Sc8IrAl2 (space group Immm) by DFT-r2SCAN → resistivity–mean free path product along the worst axis 41.8 ×10⁻¹⁶ Ω m², transport spin polarization 13 %
Sr2Al3Ge (space group Pmm2) by DFT-r2SCAN → absorption cross section per particle volume (C_abs/V) for a small sphere immersed in water, 400 to 700 nm 12 μm²/μm³, absorption cross section per particle volume (C_abs/V) for a small sphere immersed in water, 700 to 1350 nm 6.2 μm²/μm³